DFT results

r2SCAN gives an In atom (bonded to 5 O; 3.92 Å from the defect) at interstitial H (charge -1; as a hydroxyl; nearest metals In at 2.5 Å, In at 2.5 Å, In at 2.8 Å, Zn at 2.8 Å and In at 3.0 Å) in amorphous InGaZnO4 (cooled at 270 K/ps) (remark: not checked against measurements; a learned potential made the glass; metals trap two of the electrons, and in HSE06 such forms are almost never as stable as charge +1; without the cell's charged background, about 0.2 eV higher per unit of positive charge; with the core hole its sign may differ) an In 1s XPS binding energy shift (initial-state approximation) referenced to the mean of all In sites in the defect-free film of 0.00 eV and an initial-state In 1s core-level shift (CLS) from the same atom's binding energy in the pristine structure of -0.41 eV.